Computed values

Task: estimate the DFT-PBE result for Mn1 Ni1 O6 Sb2 (space group P2₁/c).
Answer: E_f -1.18 eV/atom

Q: What does DFT-PBE give for Ag5 In1 Tm2 (space group R-3m)?
A: The E_f is -0.29 eV/atom.

Task: estimate the DFT-PBE result for P2 Sn1 Y1 (space group P4/nmm).
Answer: E_f -0.77 eV/atom

Task: estimate the r²SCAN+U result for Cu1 Mg4 Ni2 O8 (space group P-1).
Answer: E_f -2.05 eV/atom

Task: estimate the DFT-r2SCAN result for I1 Li1 O4 (space group Pnc2).
Answer: E_f -0.70 eV/atom

Q: What does r²SCAN+U give for YFe2O4 (space group R-3m)?
A: The E_f is -2.40 eV/atom.

Q: What does DFT-HSE06 give for F6 H1 Lu2 Na1 (space group C2/m)?
A: The E_f is -3.46 eV/atom.

Task: estimate the DFT-r2SCAN result for Fe7 Ti1 (space group Im-3m).
Answer: E_f -0.06 eV/atom

Q: What does r²SCAN+rVV10 give for Cr2 O8 Pb1 Tl2 (space group R-3m)?
A: The E_f is -1.68 eV/atom.

Q: What does DFT-r2SCAN give for Cu1 O2 Ra1 (space group Cmcm)?
A: The E_f is -1.75 eV/atom.

Q: What does DFT-r2SCAN give for Cl6 In1 Sn1 Y1 (space group Pna2₁)?
A: The E_f is -1.71 eV/atom.

Q: What does r²SCAN+rVV10 give for Ag1 O2 Pd1 (space group P2/m)?
A: The E_f is -0.46 eV/atom.

Q: What does r²SCANh give for Ca1 Li2 O4 Si1 (space group I-42m)?
A: The E_f is -2.93 eV/atom.

Q: What does r²SCAN+rVV10 give for PbCl2 (space group P-62m)?
A: The E_f is -1.45 eV/atom.
Experimentally, PbCl2 (Pnma) has a formation enthalpy of -85.39 kcal/mol.

Task: estimate the DFT-r2SCAN result for Sr2NiRhO6 (space group Fm-3m).
Answer: E_f -1.83 eV/atom

Q: What does DFT-r2SCAN give for Co3 Sn2 Zn1 (space group P6/mmm)?
A: The E_f is 0.09 eV/atom.